Computed values

- orthorhombic Bi1 Cs1 Hf2 O6 in Pmc2_1: DFT-r2SCAN cell volume per atom 14.9 Å³/atom